DFT results

We ran ωB97X-D3(BJ) on the gas-phase abstraction Al(CH3CH(CH3)O)(CH3)2 + CH3 → Al(CH3CH(CH2)O)(CH3)2 + CH4 and found that its entropy of activation at 298 K and 1 bar (doublet pathway, from separated reactants) is -153.6 J/(mol K) and its zero-point energy correction to the activation enthalpy from separated reactants (doublet pathway) is -2.5 kJ/mol. We ran r²SCAN+rVV10 on single Sc atom on freestanding pristine hexagonal bilayer SiO2 (at the highest point of the minimum-energy path through the sheet) and found that its normal distance to the central plane of the 2D layer is 0.53 Å, its electrons lost by Sc according to Bader charge analysis is 0.60 e, its Hirshfeld moment on Sc is 1.88 Bohr magnetons, its M_tot is 3 Bohr magnetons, its distance of closest approach between Sc and O atoms is 2.61 Å and its distance of closest approach between Sc and Si atoms is 2.87 Å. When aqueous [Ce(HO2)2(H2O)5]²⁺ (distorted tricapped trigonal prismatic, singlet, ligand bound by 2 O and 2 OH, protonated at coordinated O ×2; ligand, in any protonation state: peroxide) is calculated with B3LYP-D4/C-PCM with no outer waters, the largest harmonic vibrational wave number ν̃ is 3832 1/cm. When an N dangling bond (backed by two Si) with added H near the interface of Si3N4 on Si(001) (0.6 Å into the amorphous Si3N4 from interface 2) is calculated with DFT-HSE06 (remark: one site in one model; shallow levels aren't counted; a lower structure may be missing), the single stable charge state over the full range of E_F in the Si gap is 0.00 e. When the surface reaction CH3OH(ads) → CH3(ads) + OH(ads) on CO-covered Rh(111) (9.9 CO per nm²) (surface cell area 1.01 nm²) is calculated with rev-vdW-DF2 (remark: this method missed its lab check on clean surfaces' barriers; the barrier may be too high, as the path starts above the reactants' lowest state), the barrier height from the adsorbed reactant to the transition state is 2.12 eV, the reverse activation energy relative to the separately adsorbed products is 1.46 eV, the TS energy vs. gas-phase reactant is 1.39 eV and the E_TS(covered) − E_TS(clean), both relative to the gas phase is 0.21 eV. When a surface Ti atom (bonded to 5 N, and to O of the adsorbate; 0.5 Å above the adsorbate-free surface's top heavy atom; one of 3 alike) beside reacted O3 (split into 3 × O (on Ti)) on bare TiN(100) (coverage 0.86 per nm²) is calculated with r²SCAN+rVV10 (remark: other products may be lower), the shortest Ti-N bond distance is 2.18 Å, the longest Ti–N bond is 2.63 Å and the surface–adsorbate Ti–O bond length is 1.62 Å. We ran r²SCAN-D4//ωB97X-D3(BJ) on the pre-reaction complex of the gas-phase insertion SiCl(CH3)3 + SiH2 → CH3SiH2SiCl(CH3)CH3 (singlet state) (remark: not checked against measurements) and found that its enthalpy relative to the separated reactants at 298 K is -55.1 kJ/mol. When Rh on Ga's site in wurtzite GaN (P63mc) (charge +2, no free-carrier scattering, averaged over directions) is calculated with PBEsol (partly with r²SCAN force constants) + T-matrix and Boltzmann transport (remark: the same calculation in r2SCAN missed its lab check on dopants that give free carriers; the defect's scattering is probably a little low; from a small supercell, whose images affect the defect strongly), the number density of defects degrading the 300 K lattice thermal conductivity by 10% is 7.6e+18 per cm³ and the number density of defects degrading the 300 K lattice thermal conductivity by 50% is 1.3e+20 per cm³. We ran scalar-relativistic r²SCAN on an isolated pair of neutral Tc and La atoms (lowest electronic state found, relative to the separate atoms) (remark: not checked against measurements; r2SCAN's free Tc atom has a configuration that isn't the lowest in CCSD(T); r2SCAN's free La atom has a configuration that isn't the lowest in CCSD(T)) and found that its interaction potential at an internuclear distance of 1.8 Å is -1.195 eV and its interaction potential at an internuclear distance of 2 Å is -3.918 eV. When the reaction SnCl4(g) → SnCl3* + Cl* (dissociative adsorption; the two halves go to the two atoms of one dimer) at whichever two nearby dimer atoms give the lowest path (bare Si and bare Si) on unpassivated, adsorbate-free Si(001) surface, 2×1 (2.36 nm² surface cell) is calculated with r²SCAN+rVV10, the ZPE correction to the reaction energy, separated reactants → product is 0.04 eV. When SrHg (Pm-3m) (structure optimized with r2SCAN) is calculated with HSE06 + Boltzmann transport with a constant mean free path (remark: not checked against measurements), the Δρ_⊥/ρ_0 (orbital, averaged over three axes, Bλ = 100 T·nm) is 1.3 %, the Δρ_⊥/ρ_0 (orbital, averaged over three axes, Bλ = 1000 T·nm) is 32 %, the longitudinal orbital MR ratio [ρ(B) − ρ(0)]/ρ(0) at Bℓ = 100 T nm, three-axis mean is 0.38 % and the longitudinal orbital MR ratio [ρ(B) − ρ(0)]/ρ(0) at Bℓ = 1000 T nm, three-axis mean is 8.0 %. When an additional O atom in a-Ru50Ta50 (not ZPE-corrected, mean across cells) is calculated with PBEsol on rescaled r²SCAN geometries (remark: not checked against measurements; for H in metallic glasses such barriers are mostly above the measured ones; a learned potential made the glass), the energy barrier to permeation per permeating atom measured from gas-phase O2 (S = 1) is -1.69 eV and the E_a for diffusion is 1.62 eV.